Computed values

According to HSE06+rVV10 on r2SCAN+rVV10 geometries, one Mo atom on free-standing monolayer 1H-MoS2 with two S vacancies, one in each face and as close as they can be, at 6% biaxial tension (remark: not checked against measurements; assumes that the spin changes freely; leaving the opening costs more) has a through-sheet diffusion barrier from where the atom lands of 1.29 eV.

According to RPBE on r2SCAN+rVV10 geometries, one Au atom on free-standing pristine graphene sheet under 4% biaxial tension (remark: not checked against measurements) has a through-sheet diffusion barrier from where the atom lands of 9.39 eV.

At the HSE06+rVV10 on r2SCAN+rVV10 geometries level, one Mo atom on free-standing graphene with a four-atom hole (one C and its three neighbours) whose 6 rim atoms each carry one H (remark: not checked against measurements; may not be converged; leaving the opening costs more) shows a through-sheet diffusion barrier from where the atom lands of 0.35 eV.

At the r2SCAN+rVV10 level, one H atom on free-standing pristine monolayer h-BN (remark: r2SCAN+rVV10 missed the one such barrier measured; bonds of the sheet break open; the atom probably desorbs more easily than it passes) shows a permeation barrier across the sheet relative to the landing site of 2.98 eV.

According to RPBE on r2SCAN+rVV10 geometries, one Ni atom on a free-standing 1H-WS2 monolayer with a top-bottom S vacancy pair at the closest possible separation (remark: not checked against measurements) has a through-sheet diffusion barrier from where the atom lands of 3.04 eV.

According to r2SCAN+rVV10, one Mn atom on a suspended graphene membrane with two adjacent carbon atoms missing (remark: not checked against measurements; leaving the opening costs more) has a through-sheet diffusion barrier from where the atom lands of 0.26 eV.

At the HSE06+rVV10 on r2SCAN+rVV10 geometries level, isolated Na atom on substrate-free 1T-HfS2 single layer with a cross-layer S vacancy pair on nearest-neighbour top and bottom sites (remark: not checked against measurements) shows a through-sheet diffusion barrier from where the atom lands of 2.56 eV and a penetration barrier through the sheet from the most stable site of 2.47 eV.

At the HSE06+rVV10 on r2SCAN+rVV10 geometries level, single Nb atom on freestanding 1H-WS2 monolayer with two adjacent S column vacancies (four S atoms missing) (remark: not checked against measurements; leaving the opening costs more) shows a through-sheet diffusion barrier from where the atom lands of 2.71 eV.

According to r2SCAN+rVV10, one Li atom on free-standing pristine graphene sheet under 6% biaxial tension (remark: not checked against measurements) has a through-sheet diffusion barrier from where the atom lands of 5.07 eV.

According to rev-vdW-DF2 on r2SCAN+rVV10 geometries, single Pt atom on suspended graphene with a hexavacancy (one C6 ring missing) whose 6 rim atoms are each saturated with one H (remark: not checked against measurements) has a through-sheet diffusion barrier from where the atom lands of 0.97 eV.

According to r2SCAN+rVV10, a single Mo adatom on free-standing pristine monolayer 1H-WSe2 under 6% biaxial tensile strain (remark: not checked against measurements; may not be converged; a trap on the path costs more to leave) has a through-sheet diffusion barrier from where the atom lands of 0.13 eV.

According to r2SCAN+rVV10, a single Cu adatom on free-standing pristine monolayer 1H-MoS2 under 4% biaxial tensile strain (remark: not checked against measurements) has a through-sheet diffusion barrier from where the atom lands of 2.60 eV.